Relaxed structures from a DFT study of a Ge vacancy near the interface of pseudomorphic Si0.5Ge0.5 on Si(001)

They can include metastable forms and reference structures, such as a clean host or a free molecule. Learned potentials proposed many of the starting structures, and made any amorphous part.

A periodic cell (Ge59Si180, charge +2), relaxed in r2SCAN:
239
Lattice="12.174 0 0 0 12.174 0 0 0 33.1968" pbc="T T T"
Ge 7.917 0.589 0.724
Si 11.586 1.824 0.696
Si 6.664 4.26 0.697
Ge 10.335 5.464 0.678
Ge 1.827 6.672 0.723
Si 5.466 7.96 0.696
Ge 9.109 9.161 0.709
Ge 0.625 10.306 0.708
Si 4.269 11.573 0.739
Si 3.037 3.011 0.753
Ge 0.022 0.016 2.123
Si 3.645 1.195 2.142
Ge 7.242 2.448 2.135
Ge 10.991 3.637 2.128
Si 2.405 4.819 2.122
Ge 6.06 6.114 2.077
Ge 9.764 7.313 2.131
Si 1.224 8.496 2.135
Si 4.904 9.763 2.097
Si 8.493 10.945 2.159
Si 1.841 0.601 3.538
Si 5.434 1.792 3.542
Ge 9.126 3.038 3.541
Si 0.635 4.264 3.541
Ge 4.207 5.476 3.519
Ge 7.89 6.726 3.543
Si 11.618 7.867 3.511
Ge 3.069 9.152 3.499
Si 6.681 10.36 3.53
Ge 10.344 11.548 3.543
Si 0.033 6.088 4.911
Si 3.618 7.328 4.923
Si 7.281 8.562 4.915
Si 2.451 10.969 4.926
Si 6.066 12.167 4.918
Ge 9.717 1.194 5.009
Ge 1.215 2.425 4.956
Ge 4.855 3.636 4.96
Ge 8.499 4.874 4.981
Ge 11.031 9.662 4.95
Si 7.835 0.606 6.34
Ge 5.45 7.924 6.299
Ge 9.133 9.069 6.332
Si 4.231 11.613 6.284
Si 11.591 1.744 6.373
Si 3.009 3.122 6.362
Si 6.687 4.234 6.364
Ge 10.419 5.454 6.351
Ge 1.772 6.869 6.366
Ge 0.74 10.186 6.426
Ge 3.613 1.254 7.742
Si 7.255 2.416 7.715
Si 11.016 3.582 7.726
Si 2.449 4.972 7.736
Ge 4.652 9.742 7.708
Ge 8.476 10.948 7.723
Ge 6.136 6.093 7.75
Si 9.896 7.312 7.763
Si 0.006 12.087 7.779
Ge 2.61 9.059 9.031
Si 5.463 1.873 9.131
Ge 9.133 3.012 9.068
Ge 0.648 4.253 9.146
Si 4.269 5.481 9.138
Si 8.02 6.731 9.112
Ge 11.833 7.998 9.12
Ge 6.577 10.334 9.139
Si 10.336 11.518 9.134
Si 1.784 0.612 9.153
Ge 9.725 1.176 10.534
Si 4.828 3.656 10.515
Ge 8.527 4.879 10.493
Si 0.07 6.101 10.538
Ge 3.589 7.308 10.511
Ge 7.302 8.499 10.54
Si 10.938 9.738 10.528
Si 2.348 10.965 10.496
Ge 6.073 0.058 10.553
Si 1.255 2.42 10.558
Ge 11.591 1.814 11.949
Si 3.05 3.048 11.936
Ge 6.665 4.232 11.927
Ge 10.37 5.522 11.912
Si 5.453 7.906 11.915
Si 9.121 9.175 11.929
Ge 0.561 10.392 11.945
Ge 4.189 11.571 11.912
Si 7.917 0.613 11.979
Si 1.831 6.626 11.971
Si 3.626 1.244 13.319
Si 7.323 2.425 13.345
Ge 9.682 7.349 13.347
Ge 1.205 8.491 13.321
Ge 4.872 9.725 13.321
Si 8.553 10.981 13.327
Si 12.14 0.004 13.391
Ge 10.959 3.672 13.379
Si 2.437 4.836 13.359
Ge 6.029 6.091 13.363
Ge 1.822 0.621 14.732
Ge 5.47 1.822 14.739
Si 9.092 3.073 14.745
Si 0.631 4.275 14.745
Ge 6.729 10.376 14.746
Si 10.337 11.565 14.744
Si 4.214 5.451 14.778
Si 7.883 6.673 14.758
Ge 11.535 7.951 14.788
Ge 3.049 9.078 14.777
Ge 9.712 1.23 16.14
Si 8.497 4.87 16.135
Si 6.075 0.005 16.17
Ge 1.21 2.47 16.181
Si 4.858 3.663 16.152
Ge 12.172 6.071 16.177
Si 3.647 7.25 16.179
Ge 7.303 8.496 16.172
Si 10.929 9.791 16.172
Ge 2.434 10.953 16.187
Si 7.88 0.607 17.545
Si 6.683 4.264 17.516
Si 10.306 5.46 17.537
Si 11.544 1.834 17.56
Si 3.072 3.057 17.555
Si 1.838 6.696 17.567
Si 5.446 7.894 17.551
Si 9.143 9.142 17.554
Si 0.571 10.356 17.554
Si 4.282 11.571 17.558
Si 12.158 0.009 18.916
Si 3.655 1.222 18.913
Si 7.286 2.443 18.898
Si 10.929 3.654 18.915
Si 2.436 4.87 18.923
Si 6.078 6.078 18.906
Si 9.735 7.302 18.901
Si 1.202 8.528 18.908
Si 4.861 9.732 18.91
Si 8.505 10.961 18.909
Si 1.82 0.614 20.268
Si 5.474 1.833 20.277
Si 9.11 3.041 20.274
Si 0.596 4.26 20.267
Si 4.26 5.477 20.282
Si 7.907 6.696 20.264
Si 11.559 7.904 20.271
Si 3.03 9.138 20.27
Si 6.687 10.341 20.273
Si 10.332 11.569 20.274
Si 6.079 -0.001 21.631
Si 9.723 1.218 21.638
Si 1.206 2.436 21.631
Si 4.864 3.654 21.644
Si 8.511 4.873 21.633
Si 12.168 6.084 21.636
Si 3.644 7.31 21.632
Si 7.297 8.518 21.634
Si 10.945 9.737 21.628
Si 2.424 10.962 21.633
Si 7.902 0.604 22.999
Si 11.555 1.825 22.994
Si 3.033 3.044 22.995
Si 6.691 4.263 23.001
Si 10.341 5.476 22.995
Si 1.821 6.696 22.995
Si 5.471 7.913 22.995
Si 9.124 9.126 22.995
Si 0.598 10.348 22.991
Si 4.253 11.567 22.993
Si 12.163 -0.001 24.355
Si 3.643 1.219 24.355
Si 7.298 2.434 24.358
Si 10.95 3.652 24.358
Si 2.428 4.871 24.358
Si 6.079 6.089 24.36
Si 9.733 7.303 24.358
Si 1.208 8.523 24.354
Si 4.861 9.741 24.354
Si 8.513 10.952 24.358
Si 1.817 0.61 25.714
Si 5.471 1.825 25.715
Si 9.126 3.039 25.719
Si 0.603 4.263 25.719
Si 4.255 5.476 25.719
Si 7.91 6.693 25.721
Si 11.56 7.912 25.72
Si 3.036 9.13 25.714
Si 6.688 10.343 25.718
Si 10.34 11.562 25.719
Si 9.734 1.215 27.083
Si 1.213 2.437 27.079
Si 4.865 3.649 27.079
Si 8.517 4.864 27.082
Si 12.168 6.088 27.083
Si 3.642 7.304 27.076
Si 7.297 8.519 27.082
Si 10.949 9.739 27.083
Si 2.427 10.959 27.074
Si 6.079 12.172 27.076
Si 7.904 0.605 28.439
Si 11.564 1.825 28.442
Si 3.042 3.042 28.442
Si 6.692 4.253 28.443
Si 10.343 5.473 28.443
Si 1.822 6.697 28.444
Si 5.47 7.903 28.437
Si 9.122 9.13 28.446
Si 0.607 10.35 28.438
Si 4.254 11.564 28.436
Si 0.007 0.003 29.805
Si 3.648 1.216 29.804
Si 7.294 2.426 29.808
Si 10.954 3.647 29.808
Si 2.435 4.87 29.804
Si 6.074 6.077 29.803
Si 9.726 7.298 29.802
Si 1.214 8.529 29.803
Si 4.862 9.735 29.79
Si 8.515 10.962 29.807
Si 1.835 0.603 31.177
Si 5.469 1.823 31.177
Si 9.124 3.033 31.165
Si 0.615 4.25 31.164
Si 4.256 5.471 31.18
Si 7.896 6.69 31.163
Si 11.555 7.914 31.152
Si 3.047 9.13 31.163
Si 6.681 10.348 31.157
Si 10.353 11.574 31.159
Si 9.762 1.223 32.536
Si 1.232 2.432 32.545
Si 8.473 4.849 32.517
Si 0 6.087 32.496
Si 3.665 7.314 32.528
Si 7.274 8.52 32.514
Si 10.952 9.745 32.505
Si 2.472 10.956 32.537
Si 6.062 12.162 32.53
Si 4.84 3.639 32.555

A periodic cell (Ge59Si180, charge -2, net moment 2 μB), relaxed in r2SCAN:
239
Lattice="12.174 0 0 0 12.174 0 0 0 33.1968" pbc="T T T"
Ge 7.912 0.605 0.721
Si 11.584 1.834 0.701
Si 3.045 3.032 0.744
Si 6.683 4.271 0.692
Ge 10.346 5.477 0.697
Ge 1.831 6.68 0.743
Si 5.468 7.97 0.712
Ge 9.12 9.168 0.731
Ge 0.627 10.321 0.727
Si 4.271 11.578 0.75
Ge 0.019 0.038 2.131
Si 3.656 1.224 2.126
Ge 7.253 2.463 2.139
Ge 11 3.642 2.141
Si 2.413 4.819 2.132
Ge 6.081 6.11 2.072
Si 4.893 9.767 2.122
Ge 9.784 7.322 2.162
Si 1.23 8.509 2.153
Si 8.49 10.97 2.156
Si 1.86 0.641 3.519
Si 5.445 1.796 3.543
Ge 4.234 5.471 3.509
Si 11.635 7.892 3.549
Ge 3.059 9.158 3.54
Si 6.689 10.368 3.533
Ge 10.329 11.557 3.546
Ge 9.127 3.052 3.562
Si 0.633 4.285 3.563
Ge 7.894 6.739 3.559
Si 0.058 6.103 4.938
Si 3.661 7.292 4.908
Si 7.279 8.572 4.932
Si 2.452 11.04 4.902
Si 6.063 12.169 4.923
Ge 9.72 1.21 5.027
Ge 1.226 2.442 4.97
Ge 4.862 3.624 4.97
Ge 8.502 4.891 5.004
Ge 11.017 9.708 4.956
Ge 5.444 7.962 6.32
Ge 9.126 9.095 6.35
Si 4.254 11.562 6.292
Si 7.828 0.612 6.351
Si 11.58 1.809 6.402
Si 3.036 3.07 6.401
Si 6.678 4.25 6.387
Ge 10.416 5.501 6.375
Ge 1.871 6.749 6.373
Ge 0.7 10.374 6.379
Ge 3.63 1.192 7.747
Si 7.243 2.424 7.73
Si 11.005 3.632 7.74
Si 12.169 0.004 7.788
Si 2.496 4.897 7.762
Ge 6.082 6.104 7.772
Si 9.828 7.325 7.794
Ge 4.429 9.669 7.776
Ge 8.435 10.954 7.756
Ge 1.694 8.708 7.911
Ge 9.127 3.019 9.079
Si 7.967 6.736 9.119
Ge 6.477 10.309 9.109
Si 10.335 11.511 9.135
Si 1.835 0.484 9.187
Si 5.448 1.888 9.151
Ge 0.663 4.227 9.162
Si 4.216 5.601 9.208
Ge 11.74 7.964 9.152
Ge 3.519 7.616 10.447
Si 2.469 10.717 10.421
Ge 9.727 1.166 10.537
Si 1.287 2.353 10.546
Si 4.809 3.711 10.512
Ge 8.517 4.888 10.505
Si 10.932 9.73 10.547
Ge 6.061 0.049 10.558
Si 0.085 6.089 10.562
Ge 7.259 8.509 10.559
Ge 11.609 1.789 11.945
Si 3.052 3.044 11.941
Ge 6.657 4.231 11.936
Ge 10.391 5.502 11.913
Si 1.892 6.65 11.938
Si 5.408 7.858 11.918
Si 9.107 9.181 11.923
Ge 0.625 10.357 11.899
Ge 4.156 11.557 11.904
Si 7.912 0.603 11.979
Si 3.641 1.234 13.316
Si 7.324 2.419 13.345
Si 2.435 4.849 13.344
Ge 9.681 7.34 13.337
Ge 1.203 8.465 13.316
Ge 4.895 9.716 13.312
Si 8.557 10.974 13.335
Ge 10.964 3.652 13.376
Ge 6.041 6.09 13.385
Si 12.17 12.135 13.36
Ge 1.827 0.615 14.722
Ge 5.474 1.818 14.745
Si 9.099 3.059 14.743
Si 0.638 4.27 14.737
Ge 6.729 10.375 14.749
Si 10.36 11.551 14.731
Si 4.214 5.44 14.777
Si 7.897 6.659 14.763
Ge 11.531 7.946 14.782
Ge 3.059 9.071 14.758
Ge 9.724 1.215 16.131
Si 8.513 4.859 16.14
Si 6.084 0 16.175
Ge 1.216 2.463 16.173
Si 4.863 3.659 16.155
Ge 0.002 6.064 16.169
Si 3.65 7.248 16.172
Ge 7.316 8.49 16.169
Si 10.937 9.782 16.171
Ge 2.442 10.942 16.175
Si 7.89 0.6 17.545
Si 6.691 4.261 17.515
Si 10.318 5.449 17.54
Si 5.453 7.888 17.544
Si 11.55 1.827 17.556
Si 3.075 3.05 17.553
Si 1.842 6.692 17.56
Si 9.15 9.139 17.555
Si 0.581 10.351 17.55
Si 4.285 11.566 17.555
Si 12.164 0.003 18.913
Si 3.661 1.217 18.912
Si 7.297 2.439 18.895
Si 10.941 3.645 18.917
Si 2.443 4.865 18.919
Si 6.088 6.075 18.904
Si 9.746 7.295 18.898
Si 1.21 8.522 18.905
Si 4.868 9.727 18.904
Si 8.513 10.955 18.912
Si 1.825 0.61 20.267
Si 5.481 1.83 20.274
Si 9.117 3.039 20.275
Si 0.606 4.256 20.268
Si 4.267 5.474 20.279
Si 7.915 6.695 20.263
Si 11.566 7.901 20.27
Si 3.037 9.134 20.267
Si 6.691 10.338 20.272
Si 10.339 11.566 20.275
Si 9.731 1.216 21.639
Si 1.215 2.433 21.633
Si 4.871 3.651 21.642
Si 8.519 4.871 21.633
Si 0.003 6.081 21.636
Si 3.652 7.307 21.631
Si 7.305 8.516 21.634
Si 10.952 9.734 21.629
Si 2.432 10.959 21.632
Si 6.086 12.171 21.631
Si 7.908 0.604 23
Si 11.562 1.826 22.996
Si 3.041 3.044 22.997
Si 6.697 4.263 23.001
Si 10.347 5.476 22.996
Si 1.828 6.696 22.996
Si 5.478 7.913 22.996
Si 9.13 9.127 22.997
Si 0.604 10.348 22.992
Si 4.259 11.568 22.994
Si 12.17 0 24.358
Si 3.651 1.219 24.358
Si 7.305 2.434 24.361
Si 10.956 3.652 24.361
Si 2.435 4.871 24.36
Si 6.086 6.089 24.363
Si 9.74 7.302 24.36
Si 1.215 8.523 24.357
Si 4.869 9.741 24.356
Si 8.52 10.953 24.361
Si 1.824 0.612 25.719
Si 5.478 1.827 25.721
Si 9.131 3.042 25.724
Si 0.608 4.266 25.722
Si 4.26 5.478 25.723
Si 7.914 6.696 25.724
Si 11.565 7.916 25.724
Si 3.043 9.133 25.717
Si 6.694 10.347 25.722
Si 10.345 11.566 25.724
Si 6.086 0.001 27.083
Si 9.74 1.218 27.089
Si 1.219 2.441 27.083
Si 4.872 3.652 27.085
Si 8.522 4.868 27.088
Si 0 6.092 27.089
Si 3.649 7.307 27.081
Si 7.304 8.522 27.086
Si 10.955 9.742 27.088
Si 2.435 10.961 27.08
Si 7.909 0.611 28.447
Si 11.571 1.83 28.448
Si 3.046 3.049 28.447
Si 10.348 5.48 28.45
Si 5.476 7.912 28.442
Si 0.612 10.355 28.444
Si 4.259 11.569 28.445
Si 6.696 4.26 28.451
Si 1.827 6.704 28.451
Si 9.127 9.136 28.452
Si 0.012 0.006 29.811
Si 3.651 1.222 29.81
Si 7.3 2.432 29.816
Si 10.962 3.654 29.812
Si 2.442 4.878 29.811
Si 6.083 6.088 29.809
Si 9.733 7.307 29.811
Si 1.219 8.535 29.811
Si 4.87 9.739 29.801
Si 8.52 10.965 29.815
Si 1.836 0.609 31.185
Si 5.467 1.832 31.181
Si 9.133 3.042 31.169
Si 0.621 4.26 31.171
Si 4.263 5.487 31.185
Si 7.902 6.701 31.173
Si 11.562 7.923 31.163
Si 3.051 9.139 31.174
Si 6.687 10.354 31.169
Si 10.357 11.579 31.166
Si 9.766 1.23 32.537
Si 1.234 2.439 32.548
Si 8.493 4.859 32.52
Si 0.008 6.095 32.508
Si 3.669 7.324 32.542
Si 7.283 8.529 32.533
Si 10.958 9.752 32.518
Si 2.474 10.963 32.549
Si 6.061 12.171 32.535
Si 4.852 3.656 32.553

A periodic cell (Ge59Si180, charge -1, net moment 1 μB), relaxed in r2SCAN:
239
Lattice="12.174 0 0 0 12.174 0 0 0 33.1968" pbc="T T T"
Ge 7.908 0.596 0.717
Si 11.581 1.821 0.683
Si 3.043 3.014 0.736
Si 6.672 4.257 0.692
Ge 10.334 5.466 0.684
Ge 1.828 6.668 0.728
Si 5.468 7.959 0.698
Ge 9.109 9.161 0.713
Ge 0.624 10.308 0.714
Si 4.271 11.57 0.739
Ge 0.018 0.028 2.115
Si 3.647 1.204 2.126
Ge 7.247 2.45 2.144
Ge 10.996 3.628 2.117
Si 2.412 4.805 2.113
Ge 6.068 6.103 2.068
Ge 9.772 7.316 2.14
Si 1.226 8.495 2.138
Si 4.899 9.757 2.103
Si 8.488 10.958 2.148
Si 1.853 0.608 3.52
Si 5.431 1.786 3.546
Si 0.63 4.264 3.531
Ge 4.215 5.478 3.505
Ge 7.888 6.73 3.548
Si 11.622 7.873 3.522
Ge 3.068 9.15 3.51
Si 6.685 10.357 3.529
Ge 10.334 11.542 3.527
Ge 9.133 3.043 3.551
Ge 1.219 2.426 4.947
Si 0.089 6.09 4.897
Si 3.59 7.287 4.908
Si 7.283 8.562 4.931
Ge 11.062 9.706 4.934
Si 2.399 10.981 4.904
Si 6.051 12.151 4.926
Ge 9.724 1.194 5.005
Ge 4.854 3.632 4.957
Ge 8.522 4.889 4.993
Si 7.832 0.598 6.334
Ge 10.461 5.484 6.348
Ge 5.425 7.911 6.285
Ge 9.166 9.077 6.321
Si 4.194 11.584 6.273
Si 11.596 1.742 6.386
Si 3.007 3.124 6.375
Si 6.694 4.237 6.361
Ge 1.746 6.981 6.399
Ge 0.78 10.085 6.448
Ge 3.605 1.234 7.731
Si 7.255 2.413 7.711
Si 11.029 3.599 7.714
Si 2.449 5.002 7.69
Ge 4.564 9.697 7.708
Ge 8.465 10.937 7.723
Si 0.014 12.059 7.732
Ge 6.153 6.1 7.753
Si 9.979 7.352 7.772
Si 1.767 0.593 9.144
Si 5.455 1.863 9.123
Ge 9.142 3.014 9.057
Ge 0.666 4.268 9.136
Si 4.262 5.482 9.127
Si 8.068 6.748 9.094
Ge 2.52 9.008 9.108
Ge 6.533 10.31 9.114
Si 10.346 11.506 9.121
Ge 11.951 8.041 9.17
Ge 6.069 0.044 10.541
Ge 9.73 1.165 10.518
Si 1.256 2.417 10.539
Si 4.822 3.655 10.502
Ge 8.534 4.883 10.484
Ge 3.594 7.291 10.538
Ge 7.302 8.496 10.533
Si 10.938 9.735 10.544
Si 2.34 10.96 10.509
Si 0.071 6.099 10.553
Ge 11.591 1.812 11.942
Si 3.045 3.04 11.932
Ge 6.666 4.23 11.912
Ge 10.38 5.511 11.915
Si 5.459 7.886 11.917
Si 9.119 9.181 11.928
Ge 4.181 11.572 11.912
Si 7.916 0.608 11.967
Si 1.837 6.598 11.991
Ge 0.552 10.407 11.965
Si 3.631 1.241 13.319
Si 7.323 2.422 13.335
Ge 9.677 7.343 13.34
Ge 1.207 8.484 13.312
Ge 4.878 9.719 13.312
Si 8.553 10.982 13.327
Si 12.137 0.011 13.4
Ge 10.954 3.663 13.379
Si 2.437 4.817 13.374
Ge 6.036 6.079 13.368
Ge 1.822 0.625 14.735
Ge 5.471 1.823 14.737
Si 9.09 3.064 14.743
Ge 6.727 10.376 14.741
Si 10.334 11.567 14.748
Si 0.625 4.262 14.751
Si 4.217 5.44 14.782
Si 7.886 6.664 14.757
Ge 11.532 7.949 14.778
Ge 3.052 9.071 14.768
Ge 9.706 1.227 16.144
Si 8.501 4.862 16.135
Si 6.074 0.003 16.166
Ge 1.21 2.465 16.188
Si 4.863 3.658 16.157
Ge 12.173 6.069 16.17
Si 3.648 7.246 16.175
Ge 7.305 8.492 16.166
Si 10.932 9.786 16.167
Ge 2.435 10.947 16.178
Si 7.875 0.602 17.547
Si 6.686 4.261 17.517
Si 10.309 5.454 17.534
Si 5.448 7.89 17.546
Si 9.143 9.138 17.549
Si 0.572 10.352 17.549
Si 11.541 1.828 17.561
Si 3.072 3.055 17.557
Si 1.838 6.693 17.561
Si 4.28 11.567 17.553
Si 12.157 0.002 18.913
Si 3.655 1.217 18.91
Si 7.288 2.439 18.898
Si 10.932 3.65 18.914
Si 2.439 4.868 18.921
Si 6.081 6.076 18.903
Si 9.737 7.296 18.896
Si 1.204 8.523 18.903
Si 4.861 9.729 18.904
Si 8.506 10.954 18.906
Si 1.819 0.609 20.264
Si 5.473 1.829 20.275
Si 9.111 3.038 20.273
Si 0.598 4.257 20.265
Si 4.262 5.475 20.279
Si 7.908 6.694 20.261
Si 11.559 7.9 20.266
Si 3.03 9.135 20.266
Si 6.686 10.336 20.27
Si 10.331 11.564 20.271
Si 9.725 1.214 21.635
Si 1.207 2.432 21.628
Si 4.864 3.65 21.641
Si 8.512 4.869 21.63
Si 12.17 6.08 21.633
Si 3.646 7.307 21.629
Si 7.299 8.514 21.632
Si 10.945 9.732 21.625
Si 2.425 10.958 21.63
Si 6.08 12.169 21.628
Si 7.903 0.601 22.996
Si 11.556 1.823 22.991
Si 3.033 3.042 22.993
Si 6.691 4.26 22.998
Si 10.341 5.473 22.992
Si 1.821 6.693 22.992
Si 5.471 7.911 22.993
Si 9.124 9.123 22.993
Si 0.597 10.345 22.988
Si 4.253 11.564 22.99
Si 3.644 1.215 24.353
Si 7.299 2.43 24.356
Si 10.95 3.649 24.356
Si 2.428 4.868 24.356
Si 6.08 6.085 24.358
Si 9.734 7.299 24.356
Si 1.209 8.52 24.352
Si 4.863 9.738 24.352
Si 8.515 10.95 24.356
Si 12.164 12.17 24.353
Si 1.818 0.607 25.713
Si 5.471 1.823 25.714
Si 9.126 3.037 25.718
Si 0.602 4.261 25.717
Si 4.254 5.474 25.718
Si 7.908 6.69 25.718
Si 11.559 7.91 25.718
Si 3.036 9.129 25.712
Si 6.688 10.342 25.716
Si 10.34 11.56 25.718
Si 9.735 1.212 27.082
Si 1.213 2.435 27.077
Si 4.865 3.647 27.078
Si 8.517 4.862 27.08
Si 12.169 6.086 27.083
Si 3.643 7.302 27.075
Si 7.298 8.516 27.079
Si 10.949 9.736 27.083
Si 2.428 10.956 27.073
Si 6.08 12.169 27.075
Si 7.904 0.603 28.438
Si 11.565 1.822 28.441
Si 3.04 3.042 28.441
Si 6.691 4.252 28.442
Si 10.343 5.472 28.443
Si 1.822 6.697 28.444
Si 5.47 7.904 28.435
Si 9.12 9.127 28.444
Si 0.606 10.348 28.438
Si 4.253 11.563 28.436
Si 0.006 -0.001 29.804
Si 3.647 1.214 29.801
Si 7.295 2.424 29.805
Si 10.956 3.646 29.805
Si 2.437 4.871 29.804
Si 6.077 6.078 29.8
Si 9.727 7.297 29.803
Si 1.214 8.527 29.804
Si 4.863 9.733 29.791
Si 8.514 10.957 29.805
Si 1.833 0.6 31.176
Si 5.465 1.823 31.171
Si 9.126 3.031 31.16
Si 0.616 4.252 31.163
Si 4.259 5.476 31.177
Si 7.896 6.688 31.164
Si 11.556 7.914 31.154
Si 3.047 9.13 31.165
Si 6.68 10.347 31.157
Si 10.349 11.569 31.156
Si 9.759 1.218 32.527
Si 1.232 2.43 32.537
Si 4.848 3.642 32.545
Si 8.481 4.845 32.513
Si -0.001 6.086 32.498
Si 3.666 7.313 32.531
Si 7.277 8.519 32.515
Si 10.952 9.743 32.508
Si 2.471 10.955 32.539
Si 6.059 12.164 32.526
